At the r²SCAN level, HfS (space group Fm-3m) shows a bulk modulus K of 156 GPa. According to r²SCAN+rVV10, La₂CoAg (space group P2₁/m) has a bulk modulus K of 46 GPa. At the r²SCAN level, Pd3Zn (space group P4/mmm) shows a bulk modulus K of 171 GPa. At the r²SCAN+rVV10 level, Dy₃Cd₈ (space group R-3m) shows a bulk modulus K of 66 GPa. According to r²SCAN, Mn₃Co₄Ga (space group I4/mmm) has a bulk modulus K of 198 GPa. According to r²SCAN, Hf₃C₂O (space group Immm) has a bulk modulus K of 236 GPa. According to r²SCAN, TiPN₃ (space group C2/c) has a bulk modulus K of 233 GPa. At the r²SCAN level, Sc₃MgIr₂ (space group P-3m1) shows a bulk modulus K of 126 GPa.